DFT results

When a surface Hf atom (bonded to 6 O; 0.9 Å below the adsorbate-free surface's top heavy atom) beside reacted H2S (split into SH (on Hf) and H (on O)) on bare (001) surface of monoclinic HfO2 (at a coverage of 0.95/nm²) is calculated with r2SCAN ΔSCF on r2SCAN+rVV10 geometries (remark: its lab check passed, but had no case like this; the surface is metastable, as it has a lower form; other products may be lower; less sure for a transition metal in a compound), the core-level Hf 4f7/2 binding-energy shift (relative to the substrate's own line) is 0.05 eV, the initial-state part of the Hf 4f7/2 shift (relative to the substrate's own line) is -0.15 eV and the final-state (screening) part of the Hf 4f7/2 shift (relative to the substrate's own line) is 0.20 eV.